transition-state theory on HSE06-D3(BJ)//r²SCAN+rVV10 run on amorphous Ta2O5 with 4.7 OH per nm², reaction MoCl5 → MoCl4* + Cl* at a full inhibitor layer of acetic acid (bound by AcOH + OH* → C2H3O2* + H2O; 3.9 per nm²), 1.27 nm² cell, gas at 10 Pa (remark: not checked against measurements; a lower path may exist; from a constrained structure, not a true saddle; one patch of a glass that a learned potential made; the inhibitors move aside, over an unknown barrier; the reference layer relaxed to a lower form; the slab has a lower form; the top may be a constrained point on the way into the layer; with estimated vibrations) finished: log10 of the rate constant of the reaction from the adsorbed state in s⁻¹ (400 °C) = 2.6
transition-state theory on rev-vdW-DF2//r²SCAN+rVV10 run on Ru(0001) (clean surface), reaction [C6H6N]* + Si(OH)(OtBu)3 → OH* + [C6H6N]Si(OtBu)3* (Si(OH)(OtBu)3 = tris(tert-butoxy)(hydroxy)silane) at a full inhibitor layer of aniline (bound by aniline → C6H6N* + ½ H2; 1.9 per nm²), 1.57 nm² cell, gas at 10 Pa (remark: not checked against measurements; an unconfirmed saddle; with estimated vibrations) finished: log10 of the rate constant of the reaction from the adsorbed state in s⁻¹ (250 °C) = 1.4
transition-state theory on rev-vdW-DF2//r²SCAN+rVV10 run on non-crystalline TiO2 (OH coverage 4.1 nm⁻²) carrying the adduct of O-H* + Mo(cht)(CO)3 → O-Mo(CO)3(cht·H)*, reaction Mo(CO)3(cht·H)* + H2 → MoH(CO)3* + cht·H2, 1.46 nm² cell, gas at 10 Pa (remark: not checked against measurements; one patch of a glass that a learned potential made; with estimated vibrations) finished: log10 of the rate constant of the reaction from the adsorbed state in s⁻¹ (250 °C) = 1.4
transition-state theory on optB88-vdW//r²SCAN+rVV10 run on hydroxylated wurtzite ZnO(0001), with 5.6 bridging OH per nm², reaction Hf(NEtMe)4 → Hf(NEtMe)3* + NEtMe* (with further changes of bonds; Hf(NEtMe)4 = tetrakis(ethylmethylamido)hafnium), 1.08 nm² cell, gas at 10 Pa (remark: r2SCAN+rVV10 missed its lab check on sticking probabilities; crowded by its periodic images; includes a rearrangement of the surface; the polar slab has an unscreened field) finished: log10 of the rate constant of the reaction from the adsorbed state in s⁻¹ (250 °C) = 6.9
transition-state theory on rev-vdW-DF2//r²SCAN+rVV10 run on Cu(111) (clean surface), reaction [C5HF6O2]* + HfCl4 → Cl* + [C5HF6O2]HfCl3* at a full inhibitor layer of hexafluoroacetylacetone (enol) (bound by Hhfac → C5HO2F6* + ½ H2; 2.7 per nm²), 1.48 nm² cell, gas at 10 Pa (remark: not checked against measurements; a higher saddle may lie on the way; from a constrained structure, not a true saddle; the top may be a constrained point on the way into the layer; with estimated vibrations) finished: log10 of the rate constant of the reaction from the adsorbed state in s⁻¹ (250 °C) = 6.5, log10 of the reaction probability per collision (250 °C) = -8.1
transition-state theory on rev-vdW-DF2//r²SCAN+rVV10 run on W(110) (clean surface), reaction HfCl4 → HfCl3* + Cl* at a full inhibitor layer of pentanenitrile (bound by BuCN → C5H8N* + ½ H2; 2.7 per nm²), 1.48 nm² cell, gas at 10 Pa (remark: not checked against measurements; from a constrained structure, not a true saddle; the top may be a constrained point on the way into the layer; with estimated vibrations) finished: log10 of the rate constant of the reaction from the adsorbed state in s⁻¹ (250 °C) = 8.2, log10 of the reverse rate constant in s⁻¹ (250 °C) = 6.4
transition-state theory on HSE06-D3(BJ)//r²SCAN+rVV10 run on methylated amorphous SiO2 (a model of SiOCH), with 2.8 Si-CH3 and 1.4 OH per nm², reaction O-H* + CCTBA → O-Co2(CO)6(C6H10·H)* (CCTBA = dicobalt hexacarbonyl tert-butylacetylene), 1.45 nm² cell, gas at 10 Pa (remark: r2SCAN+rVV10 missed its lab check on sticking probabilities; a lower path may exist; one patch of a glass that a learned potential made; the slab may have a lower form; with estimated vibrations) finished: log10 of the rate constant of the reaction from the adsorbed state in s⁻¹ (250 °C) = -10.1
transition-state theory on optB88-vdW//r²SCAN+rVV10 run on clean TiN (100) facet, reaction Mo(CO)6 → Mo(CO)5* + CO* at a full inhibitor layer of 1,2,4-triazole (bound by triazole → C2H2N3* + ½ H2; 5.6 per nm²), 1.78 nm² cell, gas at 10 Pa (remark: not checked against measurements; from a constrained structure, not a true saddle; its electronic state is in doubt; with estimated vibrations) finished: log10 of the rate constant of the reaction from the adsorbed state in s⁻¹ (250 °C) = -32.4
transition-state theory on optB88-vdW//r²SCAN+rVV10 run on OH-terminated wz-CoO(0001), 5.7 bridge-bonded OH per nm², a model for cobalt's native oxide, reaction RuCpEt(CO)2 → Ru(C5H5)Et(CO)* + CO (RuCpEt(CO)2 = dicarbonyl(cyclopentadienyl)(ethyl)ruthenium), 1.40 nm² cell, gas at 10 Pa (remark: r2SCAN+rVV10 missed its lab check on sticking probabilities; a higher saddle may lie on the way; this method nearly closes the oxide's gap; with estimated vibrations) finished: log10 of the rate constant of the reaction from the adsorbed state in s⁻¹ (250 °C) = -2.2
transition-state theory on HSE06-D3(BJ)//r²SCAN+rVV10 run on silicon (100)-(2×1) surface in which every dimer carries one NH2 group and one hydrogen atom (NH2 always on the same side of the row), reaction N-H* + Ru(EtCp)2 → N-Ru(EtCp)* + EtCpH (Ru(EtCp)2 = bis(ethylcyclopentadienyl)ruthenium) at a full inhibitor layer of butanethiol (bound by BuSH + NH2* → C4H9S* + NH3; 3.4 per nm²), less one molecule per cell,, 1.18 nm² cell, gas at 10 Pa (remark: not checked against measurements; crowded by its periodic images; with estimated vibrations) finished: log10 of the rate constant of the reaction from the adsorbed state in s⁻¹ (250 °C) = -23.9
transition-state theory on ωB97M-V//r²SCAN+rVV10 run on amorphous HfO2 with 6.7 OH per nm², carrying the product of O-H* + Ru(PhEt)(Et-chd) → O-Ru(PhEt)(Et-chd·H)*, reaction Ru(PhEt)(Et-chd·H)* + H2 → RuH(PhEt)(Et-chd·H)* + H* (with that H on an atom that held the fragment), 1.19 nm² cell, gas at 10 Pa (remark: not checked against measurements; a lower path may exist; one patch of a glass that a learned potential made; the precursor's own reaction is doubtful; with estimated vibrations) finished: log10 of the rate constant of the reaction from the adsorbed state in s⁻¹ (250 °C) = -2.3
transition-state theory on optB88-vdW//r²SCAN+rVV10 run on disordered RuO2 layer on Ru(0001), with 3.8 OH per nm² (a model of ruthenium's native oxide), reaction Ru(EtCp)2 → C14H17Ru* + H* (by C-H scission; Ru(EtCp)2 = bis(ethylcyclopentadienyl)ruthenium) at a full inhibitor layer of (dimethylamino)trimethylsilane (bound by SiMe3(NMe2) + H* → SiC3H9* + C2H7N; 2.5 per nm²), 1.57 nm² cell, gas at 10 Pa (remark: not checked against measurements; from a constrained structure, not a true saddle; its electronic state is in doubt; one patch of a glass that a learned potential made; with estimated vibrations) finished: log10 of the rate constant of the reaction from the adsorbed state in s⁻¹ (250 °C) = -12.8, log10 of the forward rate per site in s⁻¹, ignoring the reverse reaction (250 °C) = -18.9
transition-state theory on rev-vdW-DF2//r²SCAN+rVV10 run on amorphous MoO3 with 4.1 × 10¹⁴ OH/cm² (model of Mo native oxide), reaction [C6H5N]H* + Ru(EtCp)2 → [C6H5N]Ru(EtCp)* + EtCpH (Ru(EtCp)2 = bis(ethylcyclopentadienyl)ruthenium) at a full inhibitor layer of aniline (bound by aniline + OH* → C6H6N* + H2O; 2.7 per nm²), less one molecule per cell,, 1.46 nm² cell, gas at 10 Pa (remark: not checked against measurements; one patch of a glass that a learned potential made; with estimated vibrations) finished: log10 of the rate constant of the reaction from the adsorbed state in s⁻¹ (250 °C) = -7.9
transition-state theory on rev-vdW-DF2//r²SCAN+rVV10 run on Mo(110) (clean surface), reaction Al(iBu)3 → Al(iBu)2* + iBu* (Al(iBu)3 = triisobutylaluminium) at a full inhibitor layer of aniline (bound by aniline → C6H6N* + ½ H2; 2.6 per nm²), 1.54 nm² cell, gas at 10 Pa (remark: not checked against measurements; from a constrained structure, not a true saddle; with estimated vibrations) finished: log10 of the rate constant of the reaction from the adsorbed state in s⁻¹ (250 °C) = -25.3
transition-state theory on optB88-vdW//r²SCAN+rVV10 run on amorphous Al2O3 surface bearing 7.2 OH groups per nm², reaction Ru(acac)2(CO)2 → Ru(acac)2(CO)* + CO (Ru(acac)2(CO)2 = bis(acetylacetonato)dicarbonylruthenium), 2.22 nm² cell, gas at 10 Pa (remark: r2SCAN+rVV10 missed its lab check on sticking probabilities; a higher saddle may lie on the way; an unconfirmed saddle; an upper limit; one patch of a glass that a learned potential made; the slab has a lower form; with estimated vibrations) finished: log10 of the rate constant of the reaction from the adsorbed state in s⁻¹ (250 °C) = -5.5
transition-state theory on rev-vdW-DF2//r²SCAN+rVV10 run on amorphous InGaZnO4 surface bearing 6.9 OH groups per nm², reaction HfCl4 → HfCl3* + Cl* at a full inhibitor layer of butanethiol (bound by BuSH + OH* → C4H9S* + H2O; 5.2 per nm²), 1.16 nm² cell, gas at 10 Pa (remark: not checked against measurements; a surface atom is drawn up, over an unknown barrier; from a constrained structure, not a true saddle; one patch of a glass that a learned potential made; the slab has a lower form; the top may be a constrained point on the way into the layer; with estimated vibrations) finished: log10 of the rate constant of the reaction from the adsorbed state in s⁻¹ (250 °C) = 3.7
transition-state theory on rev-vdW-DF2//r²SCAN+rVV10 run on clean NiAl (110) facet, reaction Hf(NMe2)4 → C8H23HfN4* + H* (by C-H scission; Hf(NMe2)4 = tetrakis(dimethylamido)hafnium) at a full inhibitor layer of butanethiol (bound by BuSH → C4H9S* + ½ H2; 6.5 per nm²), 0.92 nm² cell, gas at 10 Pa (remark: not checked against measurements; a surface atom is drawn up, over an unknown barrier; crowded by its periodic images; from a constrained structure, not a true saddle; the inhibitors move aside, over an unknown barrier; with estimated vibrations) finished: log10 of the rate constant of the reaction from the adsorbed state in s⁻¹ (250 °C) = -56.7
transition-state theory on optB88-vdW//r²SCAN+rVV10 run on amorphous Si2N2O with 1.7 NH2, 3.4 OH and 3.4 NH per nm², reaction N-H* + Ru(dmbd)(CO)3 → N-Ru(CO)3(dmbd·H)* (Ru(dmbd)(CO)3 = tricarbonyl(2,3-dimethylbutadiene)ruthenium), 1.18 nm² cell, gas at 10 Pa (remark: r2SCAN+rVV10 missed its lab check on sticking probabilities; a lower path may exist; its edge-sharing tetrahedra may be unusually reactive; one patch of a glass that a learned potential made; the slab has a lower form; with estimated vibrations) finished: log10 of the rate constant of the reaction from the adsorbed state in s⁻¹ (250 °C) = -5.0
transition-state theory on rev-vdW-DF2//r²SCAN+rVV10 run on H-covered Si0.5Ge0.5(100)-(2×1) in which both atoms of every dimer carry one H each, reaction PH2(tBu) → PH2* + tBu* (opening one of the surface's Si-Ge bonds; PH2(tBu) = (tert-butyl)phosphine), 1.22 nm² cell, gas at 10 Pa (remark: this method missed its lab check on sticking probabilities; a lower path may exist; one random arrangement of the alloy; with estimated vibrations) finished: log10 of the rate constant of the reaction from the adsorbed state in s⁻¹ (250 °C) = -7.3
transition-state theory on HSE06-D3(BJ)//r²SCAN+rVV10 run on Ge(100)-2×1:H, with a single H on every dimer atom, reaction Ge-H* + HfCl4 → Ge-HfCl3* + HCl, 1.28 nm² cell, gas at 10 Pa (remark: r2SCAN+rVV10 missed its lab check on sticking probabilities; with estimated vibrations) finished: log10 of the rate constant of the reaction from the adsorbed state in s⁻¹ (250 °C) = -0.8
transition-state theory on rev-vdW-DF2//r²SCAN+rVV10 run on hydroxylated monoclinic ZrO2(-111) with 4.5 bridging OH nm⁻², reaction O-H* + Ru(cymene)(chd) → O-Ru(cymene)(chd·H)* (Ru(cymene)(chd) = (1,3-cyclohexadiene)(p-cymene)ruthenium), 1.33 nm² cell, gas at 10 Pa (remark: this method missed its lab check on sticking probabilities; a lower path may exist; the saddle may be that of another motion; with estimated vibrations) finished: log10 of the rate constant of the reaction from the adsorbed state in s⁻¹ (250 °C) = 3.5